Calculated properties

GGA-PBEsol run on OH-terminated α-cristobalite SiO₂(101) with 4.9 single Si-OH groups per nm², band of the bend of OH bonded to Si (mixed with the Si-O stretch of OH bonded to Si; motion of the slab's own bonds; one mode per cell) at the reacting site before the step O-H* + Hf(MeCp)2Me(OMe) → O-Hf(MeCp)2(OMe)* + CH4, lateral cell size 1.6 nm² (remark: not checked against measurements) finished: infrared intensity (per cell, field normal to the surface) = 11 km/mol
GGA-PBEsol run on amorphous InGaZnO₄ slab bearing 6.9 OH per square nanometer of surface, band of the bend of OH bonded to Ga (mixed with the bend of OH bonded to two Zn; one mode per cell) at the reacting site before the step O-H* + O-SiH3* → (O)2SiH2* + H2 (earlier: SiH3(NiPr2) binds at O-H and loses NiPr2 as HNiPr2), lateral cell size 1.2 nm² (remark: not checked against measurements; one small patch, and a learned potential made the glass) finished: infrared intensity (per cell, field normal to the surface) = 6.2 km/mol
rev-vdW-DF2 run on (2×1) Si(001) with H termination everywhere else, band of the antisymmetric deformation of SiH3 bonded to Si (2 modes per cell) at the reacting site after the step SiH3Cl(g) → SiH3* + Cl* (at the two atoms of one dimer (bare Si and bare Si)), lateral cell size 2.4 nm² (remark: not checked against measurements; the product may have lower forms) finished: infrared intensity (per cell, field normal to the surface) = 1.4 km/mol
GGA-PBEsol run on α-Al₂O₃(0001) surface without adsorbates, band of the umbrella of CH3 bonded to Si (2 modes per cell) at the reacting site after the step SiMe2(NMe2)2 → SiMe2(NMe2)* + NMe2*, lateral cell size 1.4 nm² (remark: not checked against measurements; other bonds also changed, which the equation doesn't show; the product may have lower forms) finished: infrared intensity (per cell, field normal to the surface) = 26 km/mol
rev-vdW-DF2 run on Ir(111) + 1/4 ML O (fcc hollows, 2×2), band of the C-H stretch of CH bonded to two C, Ir and Pt (mixed with the symmetric C-H stretch of CH3 bonded to Pt; one mode per cell) at the reacting site after the step Pt(MeCp)Me3 → C9H15Pt* + H* (Pt(MeCp)Me3 dissociates at a C-H bond of the ring's methyl), lateral cell size 1.0 nm² (remark: not checked against measurements; the product may have lower forms) finished: infrared intensity (per cell, field normal to the surface) = 5.1 km/mol
GGA-PBEsol run on hydroxylated monoclinic HfO2(001), with 7.6 bridging OH per nm², band of the bend of OH bonded to two Hf (the 3rd highest in wavenumber of 3 such; 3 modes per cell) at the reacting site before the step O-H* + MoO2Cl2 → O-MoO2Cl* + HCl, 1.1 nm² cell (remark: not checked against measurements; less sure, as it couples to atoms that were held) finished: infrared intensity (per cell, field normal to the surface) = 89 km/mol
r2SCAN+rVV10 run on NH₂/H-terminated GaN(101̄0) (one NH₂ on each surface Ga, one H on each surface N), band of the bend of NH bonded to three Ga (12 modes per cell), lateral cell size 1.0 nm² (remark: not checked against measurements) finished: infrared intensity (per cell, field normal to the surface) = 1.6 km/mol
GGA-PBEsol run on β-Si3N4(0001) with 6.0 NH2 and 6.0 NH per nm², band of the umbrella of CH3 bonded to N (2 modes per cell) at the reacting site before the step N-Hf(NH2)(NEtMe)2* + NH3 → N-Hf(NH2)2(NEtMe)* + HNEtMe (earlier: Hf(NEtMe)4 binds at N-H and loses NEtMe as HNEtMe, then NH3 replaces the grafted group's NEtMe with NH2, releasing HNEtMe), 1.5 nm² cell (remark: not checked against measurements; rough, from few k-points) finished: infrared intensity (per cell, summed over both in-plane directions) = 9.9 km/mol
r2SCAN+rVV10 run on Ru(0001) (clean), band of the antisymmetric deformation of CH3 bonded to C (the higher in wavenumber of 2 such; 3 modes per cell) at the reacting site after the step AlMe2(OiPr) → AlMe(OiPr)* + Me*, lateral cell size 1.0 nm² (remark: not checked against measurements; the product may have lower forms) finished: infrared intensity (per cell, field normal to the surface) = 3.6 km/mol
r2SCAN+rVV10 run on hydroxylated m-ZrO₂(001) with 7.5 bridging OH/nm², band of the bend of OH bonded to two Zr (the highest in wavenumber of 4 such; 4 modes per cell), lateral cell size 1.1 nm² (remark: not checked against measurements) finished: infrared intensity (per cell, field normal to the surface) = 7.9 km/mol
r2SCAN+rVV10 run on Mo(110) (clean), band of the antisymmetric deformation of CH3 bonded to three Mo (the higher in wavenumber of 2 such; one mode per cell) at the reacting site after the step GaMe3 → GaMe2* + Me*, lateral cell size 1.1 nm² (remark: not checked against measurements; the product may have lower forms) finished: infrared intensity (per cell, field normal to the surface) = 0.0 km/mol
r2SCAN+rVV10 run on OH/H-terminated AlN(101̄0) (one OH on each surface Al, one H on each surface N), band of the symmetric C-H stretch of CH3 bonded to Si (3 modes per cell) at the reacting site after the step O-H* + SiMe3(NMe2) → O-SiMe3* + HNMe2, lateral cell size 0.9 nm² (remark: not checked against measurements; the product may have lower forms) finished: infrared intensity (per cell, field normal to the surface) = 1.4 km/mol